First-principles data

[r2SCAN meta-GGA] SrAg8Zn4 [I4/mmm, #139]: Drude plasma frequency = 6.13 eV, Fermi velocity vF (rms) = 8.77 ×10⁵ m/s, figure of merit ρ0λ = 12.2 ×10⁻¹⁶ Ω m², minimum plasma frequency = 6.09 eV, maximum plasma frequency = 6.20 eV, ρ × λ (best axis) = 11.3 ×10⁻¹⁶ Ω m²